Simulation summary

We ran r²SCAN on B3 N1 Ti3 (Cmcm) and found that its V/N is 9.4 A^3/atom.

When Ti2Rh3Ga (P-3m1) is calculated with r²SCAN, the V/N is 14.3 A^3/atom.